Relaxed structures from a DFT study of Rh on Zn's site in Zn4SeS3 (P-43m)

They can include metastable forms and reference structures, such as a clean host or a free molecule. Learned potentials proposed many of the starting structures, and made any amorphous part.

A periodic cell (RhS18Se6Zn23, charge +1, net moment 2 μB), relaxed in DD-RSH-CAM:
48
Lattice="-5.4591 -5.4591 5.4591 -5.4591 5.4591 5.4591 -5.4591 0 -10.9182" pbc="T T T"
Zn -6.853 -1.381 -9.463
Zn -6.9 1.359 -6.815
S -8.199 -2.766 -5.526
Se -5.463 -0.022 -5.453
Se -10.847 -5.347 -5.393
S -8.19 2.732 -5.445
Zn -6.858 -1.421 -4.051
Zn -9.517 1.381 -4.062
Rh -9.469 -3.996 -4.017
S -10.979 -2.772 -2.749
S -8.197 -0.027 -2.74
S -2.699 -0.001 -2.698
S -10.896 2.736 -2.736
S -5.458 2.709 -2.727
Zn -12.274 1.364 -1.452
Zn -6.844 -4.051 -1.392
Zn -14.916 -1.38 -1.395
Zn -9.51 -1.425 -1.405
Zn -4.065 -1.391 -1.392
Zn -6.863 1.382 -1.402
Zn -9.515 4.032 -1.367
S -8.205 -2.757 -0.005
Se -10.911 -0.018 -0.019
Se -5.463 0.003 0.008
S -8.169 2.723 0.01
Zn -9.515 -4.083 1.419
Zn -12.281 -1.427 1.389
Zn -6.884 -1.393 1.38
Zn -9.509 1.389 1.393
Zn -4.093 1.42 1.413
Zn -6.847 4.068 1.404
S -5.468 -2.728 2.695
S -13.646 -0.032 2.721
S -8.184 0.006 2.734
S -2.748 0.008 2.732
S -10.91 2.72 2.725
S -5.451 2.775 2.778
Zn -6.878 -3.99 4.043
Zn -9.531 -1.391 4.041
Zn -4.104 -1.391 4.02
Zn -6.855 1.403 4.065
S -8.221 -2.729 5.456
Se -10.914 0.002 5.454
Se -5.459 -0.009 5.458
S -8.145 2.776 5.463
Zn -6.895 -1.391 6.815
Zn -9.509 1.425 6.824
S -8.187 0.011 8.162

A periodic cell (RhS18Se6Zn23, net moment 3 μB), relaxed in DD-RSH-CAM with forces of up to 0.24 eV/Å left:
48
Lattice="-5.4591 -5.4591 5.4591 -5.4591 5.4591 5.4591 -5.4591 0 -10.9182" pbc="T T T"
Zn -6.857 -1.399 -9.518
Zn -6.868 1.397 -6.852
S -8.161 -2.703 -5.493
Se -5.446 0.009 -5.466
S -8.195 2.723 -5.453
Rh -9.505 -4.053 -4.053
Zn -6.849 -1.385 -4.066
Zn -9.52 1.387 -4.062
S -10.944 -2.706 -2.708
S -5.463 -2.722 -2.73
S -8.184 0 -2.728
S -2.728 -0.005 -2.735
S -10.911 2.726 -2.739
S -5.453 2.72 -2.735
Zn -6.845 -4.062 -1.39
Zn -14.974 -1.4 -1.399
Zn -9.523 -1.387 -1.393
Zn -4.056 -1.402 -1.398
Zn -12.306 1.397 -1.411
Zn -6.855 1.398 -1.397
Zn -9.519 4.048 -1.394
S -8.187 -2.726 -0.009
Se -10.916 0.011 0.01
Se -5.457 -0.009 -0.004
S -8.191 2.719 0.005
Zn -9.508 -4.06 1.394
Zn -12.307 -1.41 1.394
Zn -6.859 -1.399 1.397
Zn -9.518 1.399 1.414
Zn -4.061 1.402 1.386
Zn -6.856 4.052 1.401
S -5.464 -2.725 2.734
S -8.187 -0.007 2.734
S -2.73 0.011 2.717
S -5.451 2.725 2.73
S -13.617 -0.029 2.756
Zn -4.06 -1.385 4.047
Zn -6.864 -4.059 4.056
Zn -9.523 -1.402 4.06
Zn -6.857 1.399 4.059
Se -5.467 5.454 5.448
S -8.183 -2.723 5.457
Se -10.913 -0.008 5.47
Se -5.462 -0.004 5.454
S -8.186 2.726 5.462
Zn -6.867 -1.385 6.859
Zn -9.527 1.406 6.862
S -8.198 0.011 8.187

A periodic cell (RhS18Se6Zn23, charge -1, net moment 2 μB), relaxed in DD-RSH-CAM with forces of up to 0.11 eV/Å left:
48
Lattice="-5.4591 -5.4591 5.4591 -5.4591 5.4591 5.4591 -5.4591 0 -10.9182" pbc="T T T"
Zn -6.804 -1.348 -9.55
Zn -9.488 -1.435 -6.877
Zn -6.934 1.365 -6.789
S -8.045 -2.715 -5.615
Se -10.911 -0.057 -5.453
Se -5.441 -0.007 -5.454
Se -10.848 -5.376 -5.394
S -8.229 2.731 -5.421
Zn -6.844 -1.442 -4.1
Zn -9.518 1.364 -4.058
Rh -9.488 -3.738 -4.024
Zn -12.341 -1.431 -4.032
S -10.879 2.736 -2.77
S -8.19 -0.056 -2.739
S -2.729 -0.01 -2.739
S -5.471 2.724 -2.744
S -11.079 -2.709 -2.588
Zn -12.242 1.367 -1.471
Zn -6.886 -4.106 -1.428
Zn -9.557 -1.442 -1.396
Zn -4.046 -1.411 -1.395
Zn -6.874 1.376 -1.421
Zn -9.492 4.097 -1.44
Zn -15.008 -1.351 -1.349
S -8.174 -2.74 -0.001
Se -10.9 -0.006 0.019
Se -5.459 -0.004 -0.007
S -8.188 2.723 -0.013
Zn -9.518 -4.059 1.391
Zn -12.356 -1.36 1.42
Zn -6.86 -1.404 1.397
Zn -9.52 1.407 1.401
Zn -4.057 1.407 1.395
Zn -6.853 4.041 1.398
S -5.477 -2.74 2.726
S -13.677 0.03 2.698
S -8.188 -0.003 2.734
S -2.744 -0.003 2.707
S -10.912 2.722 2.748
S -5.45 2.726 2.747
Zn -6.829 -4.115 4.087
Zn -9.532 -1.412 4.054
Zn -6.837 1.376 4.08
S -8.193 -2.74 5.437
Se -10.916 -0.004 5.464
S -8.165 2.727 5.469
Zn -9.519 1.408 6.862
S -8.208 0.002 8.179

A periodic cell (RhS18Se6Zn23, charge -2, net moment 1 μB), relaxed in DD-RSH-CAM:
48
Lattice="-5.4591 -5.4591 5.4591 -5.4591 5.4591 5.4591 -5.4591 0 -10.9182" pbc="T T T"
Zn -6.779 -1.296 -9.569
Zn -6.933 1.282 -6.725
S -8.032 -2.771 -5.705
Se -10.897 -0.057 -5.437
S -8.229 2.763 -5.446
Se -10.789 -5.285 -5.335
Se -5.551 -0.126 -5.329
Zn -9.521 1.433 -4.063
Zn -4.124 1.372 -4.096
Zn -7.158 -1.669 -3.875
Rh -9.286 -3.363 -3.826
S -10.898 2.763 -2.767
S -2.739 0.012 -2.72
S -8.155 0.134 -2.703
S -11.173 -2.771 -2.581
Zn -9.325 -1.68 -1.723
Zn -12.177 1.282 -1.47
Zn -6.899 -4.102 -1.434
Zn -4.052 -1.406 -1.399
Zn -6.838 1.502 -1.388
Zn -9.538 4.173 -1.429
Zn -15.034 -1.301 -1.329
Se -10.776 -0.126 -0.097
S -8.169 -2.772 0.032
Se -5.467 0.02 -0.009
S -8.206 2.785 0.006
Zn -9.557 1.38 1.331
Zn -6.878 -1.394 1.389
Zn -12.349 -1.281 1.365
Zn -4.061 1.424 1.405
Zn -6.864 4.07 1.418
S -10.918 -2.672 2.691
S -5.493 -2.735 2.709
S -8.177 0.031 2.725
S -2.774 -0.013 2.704
S -13.694 0.073 2.679
S -10.878 2.686 2.762
S -5.457 2.748 2.758
Zn -4.039 -1.464 4.039
Zn -9.518 -1.382 4.034
Zn -6.805 -4.129 4.108
Zn -6.829 1.384 4.095
S -8.21 -2.742 5.413
Se -10.904 -0.004 5.469
S -8.154 2.753 5.474
Zn -6.887 -1.464 6.874
Zn -9.508 1.423 6.862
S -8.208 -0.013 8.151

A periodic cell (RhS18Se6Zn23, charge -3), relaxed in DD-RSH-CAM:
48
Lattice="-5.4591 -5.4591 5.4591 -5.4591 5.4591 5.4591 -5.4591 0 -10.9182" pbc="T T T"
Zn -6.765 -1.323 -9.56
S -8.159 0.013 -8.191
Zn -9.479 -1.417 -6.859
Zn -6.781 1.448 -6.866
S -8.201 -2.755 -5.525
S -8.224 2.745 -5.523
Se -10.899 -0.02 -5.446
Se -5.541 -0.018 -5.354
Se -10.744 -5.358 -5.34
Zn -9.47 1.421 -4.06
Zn -6.953 -1.561 -4.02
Zn -12.255 -1.47 -3.985
Rh -8.849 -4.22 -3.858
S -10.844 -2.832 -2.791
S -10.976 2.654 -2.767
S -8.177 -0.007 -2.718
S -2.63 0.024 -2.749
Zn -7.275 -3.778 -1.971
Zn -9.532 -1.497 -1.462
Zn -6.802 1.463 -1.482
Zn -3.946 -1.363 -1.401
Zn -12.366 1.352 -1.379
Zn -9.726 3.865 -1.214
S -8.17 -2.735 0.003
Se -10.847 -0.031 -0.039
Se -5.43 0 -0.025
S -8.168 2.607 0.074
Zn -12.908 -0.745 1.03
Zn -6.817 4.111 1.268
Zn -9.514 -4.049 1.42
Zn -6.831 -1.431 1.371
Zn -4.022 1.394 1.389
Zn -9.496 1.297 1.461
S -10.906 -2.693 2.655
S -5.424 -2.744 2.709
S -5.488 2.713 2.669
S -10.756 2.778 2.73
S -8.143 -0.08 2.78
S -13.647 -0.411 3.146
Zn -6.747 -4.104 4.129
Zn -9.598 -1.447 4.085
Zn -6.837 1.382 4.063
Zn -4.176 4.072 4.058
Se -10.974 0.112 5.323
S -8.154 -2.734 5.456
S -8.133 2.733 5.483
Zn -9.534 1.333 6.798
S -8.215 -0.048 8.168

A periodic cell (RhS18Se6Zn23, charge +1), relaxed in DD-RSH-CAM with forces of up to 0.20 eV/Å left:
48
Lattice="-5.4591 -5.4591 5.4591 -5.4591 5.4591 5.4591 -5.4591 0 -10.9182" pbc="T T T"
Zn -6.827 -1.338 -9.475
Zn -7.011 1.301 -6.704
S -8.031 -2.895 -5.588
Se -10.898 -0.101 -5.44
Se -5.465 -0.024 -5.42
S -8.249 2.754 -5.404
Se -10.777 -5.279 -5.311
Rh -9.513 -3.688 -4.051
Zn -6.822 -1.479 -4.061
Zn -9.513 1.332 -4.055
S -10.856 2.752 -2.784
S -5.525 2.766 -2.751
S -8.198 -0.1 -2.746
S -2.699 0.004 -2.692
S -11.063 -2.883 -2.583
Zn -12.171 1.297 -1.561
Zn -6.864 -4.02 -1.42
Zn -9.519 -1.482 -1.378
Zn -4.04 -1.392 -1.372
Zn -14.95 -1.335 -1.368
Zn -6.881 1.372 -1.428
Zn -9.535 4.134 -1.444
S -8.184 2.78 -0.066
S -8.188 -2.765 0.03
Se -10.872 -0.021 -0.024
Se -5.47 0.011 0
Zn -9.535 -4.058 1.448
Zn -6.857 -1.395 1.398
Zn -12.352 -1.328 1.364
Zn -9.472 1.415 1.364
Zn -4.105 1.412 1.436
Zn -6.856 4.064 1.397
S -13.792 0.207 2.569
S -5.455 -2.763 2.7
S -8.175 0.011 2.729
S -10.865 2.711 2.737
S -2.777 -0.027 2.756
S -5.461 2.78 2.796
Zn -4.052 -1.494 4.049
Zn -9.536 -1.395 4.031
Zn -6.855 -4.02 4.072
Zn -6.829 1.367 4.09
Se -10.944 0.004 5.419
S -8.236 -2.752 5.452
S -8.113 2.769 5.476
Zn -9.502 1.405 6.802
Zn -6.885 -1.484 6.857
S -8.18 -0.025 8.135

A periodic cell (RhS18Se6Zn23, charge +2, atomic moments summing to 0.8 μB), relaxed in r2SCAN with forces of up to 0.20 eV/Å left:
48
Lattice="-5.4591 -5.4591 5.4591 -5.4591 5.4591 5.4591 -5.4591 0 -10.9182" pbc="T T T"
Zn -6.886 -1.407 -9.461
Zn -6.957 1.323 -6.773
S -8.123 -2.807 -5.5
Se -10.912 -0.04 -5.452
Se -10.851 -5.378 -5.382
Se -5.463 -0.01 -5.447
S -8.211 2.738 -5.445
Zn -9.505 1.361 -4.056
Rh -9.497 -3.933 -4.037
Zn -6.812 -1.412 -4.006
S -10.892 2.738 -2.759
S -10.974 -2.798 -2.678
S -8.189 -0.043 -2.73
S -2.708 0.008 -2.705
S -5.49 2.744 -2.731
Zn -12.233 1.326 -1.513
Zn -6.808 -3.981 -1.376
Zn -14.936 -1.402 -1.417
Zn -9.47 -1.419 -1.359
Zn -4.047 -1.373 -1.375
Zn -6.871 1.396 -1.402
Zn -9.557 4.043 -1.38
S -8.188 -2.754 0.021
Se -10.898 -0.001 -0.023
Se -5.475 0.007 0.002
S -8.18 2.761 -0.023
Zn -12.277 -1.419 1.34
Zn -9.526 -4.055 1.439
Zn -6.86 -1.392 1.4
Zn -9.473 1.402 1.387
Zn -4.099 1.407 1.411
Zn -6.857 4.076 1.401
S -5.461 -2.758 2.709
S -8.171 0.006 2.731
S -2.754 -0.016 2.744
S -13.692 0.083 2.66
S -10.867 2.73 2.73
S -5.463 2.764 2.759
Zn -6.892 -3.995 4.038
Zn -9.524 -1.382 4.032
Zn -4.114 -1.42 4.015
Zn -6.855 1.399 4.068
Se -10.933 -0.002 5.431
S -8.225 -2.741 5.451
S -8.157 2.757 5.469
Zn -6.913 -1.413 6.803
Zn -9.521 1.402 6.813
S -8.191 -0.015 8.161
